Calculated properties

- gaseous GeF2(NH2), name: amidodifluorogermanium: CCSD(T)//ωB97X-D3(BJ) (remark: not checked against measurements) IE_v 9.50 eV, adiabatic ionization energy 8.41 eV, vertical electron affinity EA_v 2.06 eV, adiabatic electron affinity EA_ad 2.83 eV, VDE of the anion 3.66 eV
- the reaction Cu(P(CH3)3)(acac)* → Cu(P(CH3)3)* + acac* on Al-terminated θ-CuAl2(001), acac: acetylacetonate: harmonic transition-state theory on RPBE//rev-vdW-DF2 (remark: a bond is so stretched that an adsorbate may be little more than its pieces; the barrier may be too low, as DFT didn't follow the whole path) lg(k_fwd/s⁻¹) at 200 °C 10.8, lg(k_fwd/s⁻¹) at 300 °C 11.1, lg(k_fwd/s⁻¹) at 400 °C 11.3
- gas-phase dissociation Sc(MeCp)2 → Sc(MeCp) + MeCp: B2GP-PLYP-D3(BJ)//ωB97X-D3(BJ) (remark: not checked against measurements) BDE at 0 K 4.60 eV
- polar dissociation of an isolated RuCl(CO)3 molecule to Ru(CO)3⁺ and Cl⁻ by electron impact: CCSD(T)//ωB97X-D3(BJ) (remark: not checked against measurements) thermochemical reaction threshold ΔE(0 K) 7.44 eV
- gas-phase reaction Ru(dmpd)2 + Si(NH2)4 → Ru(NHSi(NH2)3)(dmpd) + Hdmpd, second reactant: a molecular model of an amino group; surface modeled: silicon nitride; Hdmpd: 2,4-dimethyl-1,3-pentadiene, dmpd: 2,4-dimethylpentadienyl: ωB97M-V//ωB97X-D3(BJ) (remark: not checked against measurements; the new group bends back onto the metal, which a surface may not allow) ΔH_rxn at 298 K 90.3 kJ/mol, ΔrG(100 °C, 1 bar) 66.4 kJ/mol, ΔrG(200 °C, 1 bar) 61.5 kJ/mol, ΔrG(300 °C, 1 bar) 56.8 kJ/mol, ΔrG(400 °C, 1 bar) 52.5 kJ/mol
- gas-phase dissociative electron attachment e⁻ + WCl5(OiPr) → WCl4(OiPr)⁻ + Cl: ωB97M-V//ωB97X-D3(BJ) (remark: not checked against measurements; far from the other functionals) thermochemical reaction threshold ΔE(0 K) -0.87 eV
- alpha-Al2O3 (space group R-3c), Cu on Al's site, in its lowest form at each charge: DFT-HSE06 (remark: the supercell may bias an open shell's anisotropy; not checked against measurements) E_f(strained) − E_f(unstrained) for q = -1 at EF = E_VBM, hydrostatic ΔV/V0 = -1.5% 126 meV, E_f(strained) − E_f(unstrained) for q = -1 at EF = E_VBM, hydrostatic ΔV/V0 = +1.5% -125 meV, change in defect formation energy at -2% biaxial strain in the (001) plane for charge state -1, with the Fermi level at the VBM 217 meV, change in defect formation energy at +2% biaxial strain in the (001) plane for charge state -1, with the Fermi level at the VBM -444 meV, strain-induced shift in formation energy for the lowest-energy defect orientation, uniaxial stress along [100], -1% strain, q = -1, EF = E_VBM 13 meV, strain-induced shift in formation energy for the lowest-energy defect orientation, uniaxial stress along [100], +1% strain, q = -1, EF = E_VBM -104 meV
- the gas-phase ion-pair formation e⁻ + Ir(thd)(CO)2 → Ir(thd)(CO)⁻ + CO⁺ + e⁻, thd: 2,2,6,6-tetramethyl-3,5-heptanedionato: PBE0-D3(BJ)//ωB97X-D3(BJ) (remark: not checked against measurements) thermochemical reaction threshold ΔE(0 K) 15.48 eV
- amorphous indium gallium zinc oxide with an atomic ratio of In:Ga:Zn = 1:3:2, O atom (bonded to 2 In, 1 Ga and 1 Zn; 3.92 Å from the defect) at an O vacancy (charge 0; the missing O was bonded to 1 In and 2 Ga; nearest metals Ga at 1.5 Å, Ga at 1.6 Å, In at 2.7 Å, Zn at 3.3 Å and In at 3.5 Å): DFT-r2SCAN (remark: not checked against measurements; a learned potential made the glass; with the core hole its sign may differ) initial-state O 1s core-level binding energy shift relative to the O average in the defect-free film 0.48 eV, defect-induced initial-state shift in the O 1s binding energy of the same atom 0.01 eV
- CoSi2 (space group Fm-3m), Ta on Co's site: DFT-r2SCAN Ta Bader charge 0.73 e, Ta site moment, m(Ta) 0.0 μ_B, defect relaxation volume 12.4 Å³, d_min(Ta-Si) 2.43 angstrom, d_min(Ta-Co) 3.14 angstrom
- amorphous SiO2 with 4.1 OH per nm², bis(ethylcyclopentadienyl)ruthenium adsorbed on a full inhibitor layer of CF3COOH (bound by CF3COOH + OH* → C2O2F3* + H2O; 3.4 per nm²), less one molecule per cell,, 1.45 nm² cell, gas at 10 Pa: transition-state theory on ωB97M-V//r2SCAN+rVV10 (remark: not checked against measurements; one patch of a glass that a learned potential made; the slab has a lower form; with estimated vibrations) log10 of the equilibrium fractional coverage by the intact molecule at 250 °C, ignoring reactions -6.2
- Ge–Ge scission by HF in aqueous media (germanium modeled as the GeH(GeH3)F–GeH3 cluster), explicit solvation by 3 further H2O, 1 mol dm⁻³ etchant, by an associative mechanism: ωB97M-V/SMD//B3LYP-D4 (remark: this method missed its lab check; ωB97M-V's barriers for Ge and SiGe are far above those from measured etch rates) effective activation Gibbs energy at 25 °C (maximum rise above the lowest preceding minimum, reactants included) 144.5 kJ/mol, log10 of the per-bond transition state theory rate in s⁻¹ at 25 °C in 1 M etchant -12.5, log10 of the bimolecular Eyring rate constant per bond (L mol⁻¹ s⁻¹, 25 °C, dilute limit) -12.5